First-principles data

Task: estimate the hybrid DFT (HSE06) result for Mg2Cd3SeSTe3 [C222_1, #20].
Answer: density ρ 4.679 g/cc, ⟨d_NN⟩ 2.690 Å, unit cell dimension a 6.310 Å, unit-cell edge length b 31.36 Å, c-axis length 6.309 Å and average distance between Se and its 4 nearest neighbours 2.687 Å

Task: estimate the DFT (r2SCAN) result for a neutral Ag-site vacancy (site 3 of 4) in Ag5Cu3 [P-4m2, #115] (32-atom supercell).
Answer: average nearest-neighbor outward relaxation at the defect site -0.054 Å and maximum host-atom displacement Δr_max 0.132 Å

Q: What does hybrid DFT (HSE06) give for a neutral Mo-site vacancy in YMoN3 [Ama2, #40] (30-atom supercell) (remark: doubtful: a hybrid seldom loses a moment, so this one has probably kept a false state from its start)?
A: The theoretical largest energy gap near the Fermi level is 1.167 eV, the theoretical occupied-unoccupied gap is 1.167 eV, the total spin magnetic moment of the cell is 0.000 Bohr magnetons and the largest local spin magnetic moment μ_spin is 0.048 Bohr magnetons.

Task: estimate the DFT (PBEsol) result for Rh3GeBi2 [Cm, #8].
Answer: density of states within about 0.4 eV of the Fermi energy 0.532 states/eV per atom

Q: What does DFT (PBEsol) give for a neutral La self-interstitial in SrLaCoH6 [F-43m, #216] (36-atom supercell)?
A: The maximum host-atom displacement Δr_max is 0.116 Å.

Task: estimate the hybrid DFT (HSE06) result for the (110) face of Mg2La3In4 [C2/m, #12] (d_slab = 9.0 Å).
Answer: theoretical VBM–CBM gap 0.00 eV

Q: What does r2SCAN+D4 give for a 2D form of MgCd2Cl6 [C2/m, #12] (3L)?
A: The valence band maximum below the vacuum level is 8.30 eV.

Q: What does hybrid DFT (HSE06) give for the (110) surface of Sc2Cu2Sn [Cmmm] (7.9 Å film)?
A: The workfunction is 3.25 eV.